Computed values

[DFT (r2SCAN)] tetragonal CoLiCsF₄ [#123], at 4.5 GPa: change in volume = -8.955 %
[DFT-PBE] ZrHf₂S₆, atomically thin sheet, +1.5% biaxial strain in its plane: hole mass (harmonic mean over directions) = 0.265 m_e